Calculated properties

Compound	System	Theory	Remark	Result
Ga DB backed by three As atoms near the In0.5Ga0.5As(110)/Al2O3 interface	1.2 Å into the In0.5Ga0.5As from interface 1, the upper (110) face of In0.5Ga0.5As against Al2O3, total charge 0, reaction: Ga-H + H2O → Ga-OH + H2	hybrid DFT (HSE06)	one path at one site in one model; the products have a lower arrangement; not checked against measurements	reverse barrier 0.85 eV; reaction energy (final less initial state) 0.02 eV
H-terminated Si(110) (one H per surface Si atom)	etch step (*Si)(*SiH)2Si• + IF5(g) → (*Si)(*SiH)2SiF + IF4(g) (the dangling bond taking F from IF5), 1.25 nm² surface cell	r2SCAN+rVV10	this method missed its lab check on barriers; a state is metallic, and so sensitive to the k-mesh; semilocal DFT tends to lower or remove radicals' barriers	reverse barrier (from the adsorbed products) 2.10 eV; overall barrier (largest rise from any state to a later one, desorption included) 0.52 eV
bare wurtzite ZnO(10-10)	ligand transfer O* + GeF4 → O-GeF3* + F*, which hands F to a top Zn atom (originally bonded to 3 O), 1.34 nm² cell	ωB97M-V//r2SCAN+rVV10	not checked against measurements; a higher saddle may lie on the way; the saddle covers only a later part of the step; the saddle covers only part of the step	reverse barrier 0.48 eV
a Si dangling bond (backed by three Si) near the interface of HfO2 on Si(001)	0.6 Å into the Si from interface 1, the upper (001) face of Si against HfO2, total charge 0, reaction: Si• + NH3 → Si-NH2 + H	HISS	one path at one site in one model; the bonds that change differ from those named; the released atom ends up bonded, not free; the products have a lower arrangement; not checked against measurements	reverse barrier 0.85 eV
hydroxylated α-cristobalite SiO2(101) (4.9 OH/nm², single silanols)	etch step (*O)SiF3 + HF(g) + NH3(g) → *OH + NH3(g) + SiF4(g) (HF breaking the last Si-O back bond, with NH3 as the proton's relay), 1.63 nm² surface cell	RPBE//r2SCAN+rVV10	r2SCAN+rVV10 missed its lab check on barriers; a barrierless path may exist; a higher saddle may lie on the way; a lower path may exist; the saddle covers only a later part of the step; the saddle covers only part of the step	reverse barrier (from an intermediate) 0.36 eV
otherwise adsorbate-free GaN(10-10) surface	reaction Ga(CH3)3(g) + NH2* → NH(Ga(CH3)2)* + CH4(g) (exchange with a surface group; the two bonds swap partners) at a surface Ga atom, H on an adjacent N, 1.32 nm² surface cell	ωB97M-V//r2SCAN+rVV10	not checked against measurements; a higher saddle may lie on the way; the saddle covers only a later part of the step; the saddle covers only part of the step	reverse barrier (from the adsorbed products) 0.50 eV
a-Ta2O5 surface, OH coverage 4.7 nm⁻²	reaction O-Hf(C5H5)(NMe2)2* + H2O → O-Hf(C5H5)(NMe2)(OH)* + HNMe2 (co-reactant's ligand exchange; following O-H* + HfCp(NMe2)3 → O-Hf(C5H5)(NMe2)2* + HNMe2; the grafted Hf is bonded to one O of the surface), 1.27 nm² surface cell	rev-vdW-DF2//r2SCAN+rVV10	r2SCAN+rVV10 missed its lab check on barriers; a higher saddle may lie on the way; a lower path may exist; one patch of a glass that a learned potential made; other bonds change too; the barrier may be largely the molecule's release from another site; the starting surface has a lower form	reverse barrier (from the adsorbed products) 0.85 eV
O vacancy near the amorphous HfO2/amorphous InGaZn4O7 interface	5.4 Å into the amorphous HfO2 from interface 1, total charge +2, reaction: H in the O vacancy + H on a nearby anion → the vacancy + H2	hybrid DFT (HSE06)	one path at one site in one model; the vacancy has moved by the end; not checked against measurements	reverse barrier 0.33 eV; reaction energy (final less initial state) 0.92 eV